compound	symmetry	system	theory	remark	result
Hf2MnRh	No. 123	neutral rhodium on the manganese site, 32-atom cell, from the pure elements	HSE06 hybrid DFT	doubtful: it includes the strain energy of another functional's geometry	ΔEf -2.6 eV
L21 TaCo2Ga	-	(110) face, 4.2 Å film	PET-OMat-S (machine-learned potential)	-	specific surface energy 1.9 J m⁻²
Ca6GeO8	No. 225	neutral calcium-site vacancy, 30-atom cell	r2SCAN meta-GGA	-	theoretical maximum bandgap in the neighbourhood of the Fermi energy 3.027 eV; theoretical energy gap between occupied and unoccupied states 0.000 eV
AsP3	R3m	Si substituting for As, 1 in 16	optPBE-vdW	doubtful: it includes the strain energy of another functional's geometry	substitutional energy 0.1 eV
BaMg2MnSe4	P21/m	neutral Ba vacancy, 32-atom cell	r2SCAN meta-GGA	doubtful: the moment doesn't fit the electron count, so bands are partly filled on this k-mesh	theoretical maximum bandgap in the neighbourhood of the Fermi energy 1.360 eV; theoretical energy gap between occupied and unoccupied states 0.000 eV
YbCu4Cd	No. 216	neutral cadmium on the ytterbium site, 24-atom cell	DFT (PBEsol)	doubtful	DOS within ~0.4 eV of EF 0.411 states/eV per atom
BaLaAuTe3	No. 63	neutral tellurium on the gold site, 36-atom cell	HSE06 hybrid DFT	-	theoretical maximum bandgap in the neighbourhood of the Fermi energy 1.481 eV; theoretical energy gap between occupied and unoccupied states 0.000 eV
Zr2PtPdGa2	No. 187	(11-20) face, 8.9 Å film	optPBE-vdW	-	DOS within ~0.2 eV of EF 0.835 states/eV per atom
In2NP	No. 156	carbon atom occupying a nitrogen lattice site (site 2 of 4), 1 in 12	vdW-DF-C09	doubtful	total magnetization of the cell 0.315 μ_B; maximum spin magnetic moment on a single atom 0.059 μ_B
Sc4Ni6SnGe3	No. 6	-	MACE-MPA-0 (machine-learned potential)	-	transverse wave speed cT in a polycrystalline solid 2.681 km s⁻¹; θD^el 358.5 K
Ca2IrPt3Al4	No. 115	neutral aluminum self-interstitial, 30-atom cell, from the pure elements	rev-vdW-DF2	doubtful: it includes the strain energy of another functional's geometry	ΔEf 2.0 eV
Cd4ZnSTe2Se2	C2	-	r2SCAN meta-GGA	-	mass density 5.453 g cm⁻³; mean nearest-neighbour distance 2.617 angstrom; a-axis lattice constant 6.158 angstrom; cell parameter along the b axis 30.82 angstrom; lattice parameter c 6.163 angstrom; conventional unit cell angle β 90.33 deg
Ge2O3	-	atomically thin sheet	HSE06 hybrid DFT	-	electron affinity χ 1.6 eV
Cs2RbTiF6	No. 87	sulfur atom occupying a fluorine lattice site (6-fold site), 1 in 18	DFT (PBEsol)	-	substitutional energy 2.4 eV
Ca4HfNb3N8	No. 166	neutral nitrogen-site vacancy (next to 3 Ca and 3 Nb), 32-atom cell	HSE06 hybrid DFT	-	DOS within ~0.4 eV of EF 0.251 states/eV per atom
MgZr3	No. 59	(100) face, 10.3 Å film	r2SCAN meta-GGA	-	DOS within ~0.2 eV of EF 1.054 states/eV per atom
MgNbCo2	Fm-3m	-	DFT (PBEsol)	-	lowest q = 0 optical phonon frequency ν_opt (minus sign if imaginary) 193.7 cm-1
TiSn4Se10	C2/m	sheet, 2 layers	DFT-LDA	-	ionization potential (IP) 5.8 eV
Ni4Au2Sn7	No. 12	(100) face, 13.2 Å film	r2SCAN meta-GGA	-	specific surface energy 0.9 J m⁻²
trinickel boride (Ni3B)	No. 63	(100) face, 6.8 Å film	SevenNet-l3i5 (machine-learned potential)	-	specific surface energy 2.9 J m⁻²
Cs2TlVSe4	No. 121	-	r2SCAN meta-GGA	-	formation energy -1.1 eV atom⁻¹
Ge3Bi10Se2Te21	No. 8	middle pair	B3LYP	-	theoretical maximum bandgap in the neighbourhood of the Fermi energy 1.242 eV; theoretical energy gap between occupied and unoccupied states 1.242 eV
scheelite-type scandium vanadate	No. 88	(001) face, 10.6 Å film	HSE06 hybrid DFT	-	ionization potential (IP) 8.9 eV
TaMnNi14	No. 123	neutral nitrogen at an interstitial site, 32-atom cell	vdW-DF2	-	DOS within ~0.4 eV of EF 1.308 states/eV per atom; spin polarisation near the Fermi level -26.51 %; total magnetization of the cell 13.34 μ_B; maximum spin magnetic moment on a single atom 3.132 μ_B
GeSSe	No. 14	-	rev-vdW-DF2	-	formation energy -0.3 eV atom⁻¹
Sr2Ni2As2N	C2/m	(010) surface, 7.9 Å film	PET-OMat-S (machine-learned potential)	-	specific surface energy 0.9 J m⁻²
MgZn2O3	P-3m1	-	DFT (PBEsol)	-	volume per atom 10 Å^3/atom
NbMoN2	No. 187	neutral nitrogen-site vacancy, 36-atom cell, from the pure elements	optB88-vdW	doubtful: it includes the strain energy of another functional's geometry	ΔEf 1.9 eV
HfZrCr4	No. 216	neutral zirconium on the hafnium site, 24-atom cell, from the pure elements	MS2	doubtful: it includes the strain energy of another functional's geometry	ΔEf 0.2 eV
MgSc3Au2	No. 26	lead atom occupying a magnesium lattice site, 1 in 4	HSE06 hybrid DFT	-	DOS within ~0.4 eV of EF 0.428 states/eV per atom
Zr8CN2	No. 12	(010) face, 3.8 Å film	r²SCAN+D3(BJ)	-	electron work function 3.3 eV
Au7Al5	No. 12	palladium atom occupying a gold lattice site (next to 4 Al and 9 Au), 1 in 21	DFT (PBEsol)	-	substitutional energy -0.9 eV